Simulation summary

With PBE+D3(BJ), we obtain for a sheet of Ga2SeS (two layers, turned 180°, S over a hollow) (remark: doubtful) an electron affinity of 3.75 eV.
With MS2, we obtain for an atomically thin sheet of stannic sulfide (SnS2) (bilayer, 0° twist, S atop Sn) an electron affinity of 5.27 eV.
Calculations on an atomically thin sheet of dibismuth tritelluride (Bi2Te3) (180°-twisted bilayer with Te directly above non-interfacial Te) with HSE (remark: doubtful) yield an electron affinity of 4.23 eV.
With GGA-PBEsol, we obtain for Pd2Cu2InSnBi2 in No. 156 (SL with (m, n) = (2, 2)) a volume of 20.2 Å³ per atom.